First-principles data

## SrNiGe (Pnma)
r²SCAN results
formation energy from the elements: -0.56 eV per atom

## UPt8 (I4/mmm), (411) face
r²SCAN+rVV10 results
surface energy γ: 2.12 J m⁻²

## MgVSi2O6 (C2/c)
r²SCAN results
V/N: 10.3 Å3/atom

## Re4As6Se3 (R3m)
HSE results
theoretical energy band gap: 0.08 eV

## SnVO4 (Cmmm)
r²SCAN results
volumetric mass density: 5.92 g/cc
signed distance to the hull of all other phases (positive above): 43 meV per atom
cohesive energy E_c: 5.43 eV per atom

## Ca23CrZr4O32 (P2/m)
r²SCAN0 results
remark: the magnetic order is undecided
largest atomic magnetic moment: 3.33 Bohr magnetons
saturation magnetisation μ_0M_s: 0.05 T

## ZnSiAsP (I2_12_12_1)
DD-r²SCANH with spin-orbit coupling results
theoretical energy band gap: 1.83 eV

## Sc2MoO6 (P4_2/mnm)
r²SCAN+rVV10 results
V/N: 11.6 Å3/atom

## Zn2SnSiP4 (I-4), (100) face
r²SCAN results
remark: on (100), nearest to Zn
kinetic barrier to dissociative adsorption of H2 gas with the r2SCAN meta-GGA: 0.658 eV
r2SCAN TS energy for H2 dissociation relative to the gas-phase molecule and clean surface: 0.66 eV

## YMn15Ni16 (Fm-3m), (100) face
r²SCAN results
surface energy γ: 1.98 J m⁻²

## Dy3Rh2In3 (P-62m)
r²SCAN results
V/N: 22.5 Å3/atom

## Ti2Ge3Si (C222_1), (131) face
r²SCAN results
surface energy γ: 1.44 J m⁻²

## ZrPt2Cu (Pmmn), (100) surface
r²SCAN results
E_ad (intact H2O, r2SCAN): -1.03 eV

## stannite-type CuZn2InS4, chromium-on-indium substitution (Cr_In)
the study of a defect (r²SCAN, against HSE06's band edges) results
E_form (mid-gap Fermi level, growth conditions favoring the defect): 1.05 eV

## Ho2Al3Si2 (C2/m), (11-2) face
r²SCAN results
surface energy γ: 1.15 J m⁻²

## Bi2TiO5 (Cmc2_1), neutral oxygen-site vacancy (V_O), O-rich conditions
r²SCAN results
defect formation energy: 3.70 eV